First-principles data

According to r²SCAN+rVV10, the etch step (*O)3SiF + HF(g) + H2O(g) → (*O)2SiF2 + *OH + H2O(g) (HF breaking the Si-O back bond, with H2O as the proton's relay) on amorphous SiO2 with 1.4 free OH per nm² (at the Si that starts bonded to F at 1.58, O at 1.63, O at 1.63 and O at 1.65 Å, whose 1.65 Å bond breaks, 1.45 nm² cell) (remark: one patch of a glass that a learned potential made; one site of one small amorphous model; other bonds change too; the surface is metastable, as it has a lower form) has a product Si-F bond length (new bond) of 1.58 Å and a product O-H bond length (new bond) of 0.96 Å.